DFT results

r2SCAN on HSE06 geometries gives La on Hf's site in HfZrO4 [Pc] (polar orthorhombic phase, Hf and Zr in alternate (001) planes, charge +1, spin 1, about C1 symmetry, nucleus: O with 2 Hf at 2.14 to 2.20 Å, 1 Zr at 2.28 Å and 1 O at 2.31 Å, with the most spin) (remark: a lower, rearranged state exists; the defect's images may have set the spin's place) a quadrupole coupling eQVzz/h of ¹⁷O of -8.24 MHz and a net spin on the atom (in its Voronoi cell) of 0.547 electrons.
DD-r2SCAN gives the Si(Hf)–Cuᵢ center in monoclinic HfO₂ [P2₁/c, no. 14] (ground-state configuration in each charge state) (remark: the supercell may bias an open shell's anisotropy; not checked against measurements) a lowest principal value of the elastic dipole (positive if it expands the crystal) (charge +2, Fermi level at the valence band top) of -15.0 eV, a middle principal value of the elastic dipole (positive if it expands the crystal) (charge +2, Fermi level at the valence band top) of 2.7 eV and a highest principal value of the elastic dipole (positive if it expands the crystal) (charge +2, Fermi level at the valence band top) of 9.0 eV.
LAK on r2SCAN geometries gives an O atom (bonded to 3 In and 1 Zn; 2.54 Å from the defect) at an O vacancy (charge 0; the missing O was bonded to 4 In; nearest metals In at 1.6 Å, In at 2.0 Å, In at 2.2 Å, In at 2.6 Å and Ga at 3.7 Å) in a-In–Ga–Zn–O with cation ratio In:Ga:Zn = 4:1:1 (remark: such values missed their lab check; a learned potential made the glass; it may ionize in a larger cell) a quadrupole coupling C_Q of ¹⁷O of -1.88 MHz.
ωB97M-V//ωB97X-D3(BJ) gives V(O)H₂⁻(g) → V(O)H(g) + H⁻(g) (remark: not checked against measurements) a dissociation energy at 0 K of 3.65 eV.
r2SCAN+rVV10 predicts that wurtzite GaN with Sb on 16.7% of the cation sites (stress-free, one quasi-random Ga40Sb8N48 cell, single domain) (remark: the gap is narrow, which makes responses unsure) has a clamped-ion piezoelectric constant e33 of -0.99 C/m², an internal-strain part of the piezoelectric constant e33 of 1.18 C/m² and a clamped-ion elastic constant C33 of 395 GPa.
transition-state theory on rev-vdW-DF2//r2SCAN+rVV10 gives the etch step CHF3(g) → CHF2 (on 1 Cu) + F (on 3 Cu) (CHF3 breaking its C-F bond) on clean Cu(111) surface (A = 0.88 nm² per surface cell) (remark: not checked against measurements) a log10 of the rate of crossing the barrier in s⁻¹ (from the gas at 1 Torr, per free site, 25 °C) of -23.0, a log10 of the rate of crossing the barrier in s⁻¹ (from the gas at 1 Torr, per free site, 250 °C) of -11.5, a log10 of the rate of crossing the barrier in s⁻¹ (from the gas at 1 Torr, per free site, 600 °C) of -5.1 and a log10 of the rate constant of crossing the barrier in s⁻¹ (from the adsorbed state, 25 °C) of -14.7.
r2SCAN+rVV10 gives one Sc atom on free-standing monolayer h-BN with a single B vacancy (where it lands) a Bader charge of Sc of 1.83 e, a Hirshfeld moment of Sc of 0.00 μB, a net spin moment of 0 μB and a shortest Sc-N distance of 1.95 Å.
r2SCAN+rVV10 gives the reaction Ru(C6H6)(chd) → Ru(C6H6)* + chd (Ru(C6H6)(chd) = (benzene)(1,3-cyclohexadiene)ruthenium) on Cu2O(100) with 5.6 bridging OH per nm² (a model of copper's native oxide) (1.43 nm² cell) (remark: not checked against measurements) a reaction energy (from the separated reactants to the separated products) of 1.57 eV.
r²SCAN gives an O atom (bonded to 4 In; 3.45 Å from the defect) at interstitial H (charge -1; as H on metal; nearest metals Ga at 1.5 Å, In at 2.3 Å, In at 2.9 Å, In at 3.1 Å and In at 3.3 Å) in a-In–Ga–Zn–O with cation ratio In:Ga:Zn = 2:1:1 (remark: not checked against measurements; a learned potential made the glass; usually not the lowest form at this charge; includes a lasting rearrangement of the glass; without the cell's charged background, about 0.2 eV higher per unit of positive charge; with the core hole its sign may differ) an initial-state O 1s binding-energy shift (relative to its element's mean in the defect-free film) of 0.02 eV and an initial-state O 1s binding-energy shift (relative to the same atom without the defect) of 0.51 eV.
HSE06 on r2SCAN geometries gives an In atom (neighbours O at 2.01, 2.19, 2.19, 2.20 and 2.47 Å; H at 1.95 Å; nearest metal Zn at 2.96 Å; 1.95 Å from the defect) at an O vacancy holding two H (charge +1; as two H on metals; the missing O was bonded to 4 In and 1 Zn; nearest metals Zn at 1.9 Å, In at 2.4 Å, In at 2.6 Å, In at 2.8 Å and In at 2.8 Å) in amorphous indium-zinc oxide (5:1 In:Zn) (remark: a learned potential made the glass; the structure isn't a minimum in HSE06; this method's Ga and In couplings were 30 to 70% too small in two measured radicals; the isotropic part lacks core polarization; this form is never the stable one in HSE06) an isotropic ¹¹⁵In hyperfine coupling of 266 MHz, a principal ¹¹⁵In hyperfine value (smallest in size) of 240 MHz, a principal ¹¹⁵In hyperfine value (middle in size) of 242 MHz and a principal ¹¹⁵In hyperfine value (largest in size) of 316 MHz.
r2SCAN ΔSCF on r2SCAN+rVV10 geometries gives a surface O atom (bonded to 3 Mo, and to Mo of the adsorbate; 0.1 Å above the adsorbate-free surface's top heavy atom) beside reacted Mo(C6H6)2 (split into C6H6Mo (on Mo and O) and C6H6 (with no bond to the surface)) on Mo(110) with one threefold-site O atom per two top-layer Mo atoms (2×1 periodicity) (θ = 0.89 nm⁻²) (remark: its lab check passed, but had no case like this; other products may be lower) a core-level O 1s binding energy (from the Fermi level, calibrated to one measured line) of 530.72 eV.
collision-limit rate theory on CCSD(T)//ωB97X-D3(BJ) gives AlCl₃ + H₂O₂ → Al(OOH)Cl₂ + HCl (gas-phase protonolysis) (remark: the same calculation in ωB97M-V missed its lab check on rates; no saddle was found, and the real rate may be far lower; a second search found a slower path, over a saddle) a log10 of an upper bound on the rate constant in cm³ molecule⁻¹ s⁻¹ (100 °C, high-pressure limit) of -9.8, a log10 of an upper bound on the rate constant in cm³ molecule⁻¹ s⁻¹ (200 °C, high-pressure limit) of -9.8, a log10 of an upper bound on the rate constant in cm³ molecule⁻¹ s⁻¹ (300 °C, high-pressure limit) of -9.7 and a log10 of an upper bound on the rate constant in cm³ molecule⁻¹ s⁻¹ (400 °C, high-pressure limit) of -9.7.